{"compound": "elpasolite Cs₂KCuF₆", "measured": "a = 8.894 Å (diffraction)", "method": "DFT-r2SCAN", "lattice parameter along the a axis [angstrom]": 8.947}